{"formula": "KEuAsO4", "sg": "No. 11", "xc": "r²SCAN shifted to the HSE06 gap", "refractive index at 589 nm (nearly perpendicular to the ab plane)": 1.85, "refractive index at 589 nm (along b)": 1.92, "refractive index at 589 nm (at 9° from a)": 1.97}
{"formula": "C10H10O4S2", "sg": "No. 2", "xc": "r²SCAN+rVV10", "field gradient Vzz (S) [×10²¹ V/m²]": -24.4, "field gradient's asymmetry (S)": 0.74, "quadrupole coupling size (S) [MHz]": 40.9, "highest NQR line (S) [MHz]": 22.2}